Calculated properties

atomic Cl adsorbed on Si-terminated tetragonal WSi2(112) precovered with 14.5 Si per nm² (1.24 nm² cell) was studied in rev-vdW-DF2 (remark: the surface itself rearranges; the search may have missed a lower arrangement of the layer), where its shortest Cl–Si bond length between adsorbate and surface equals 2.10 Å.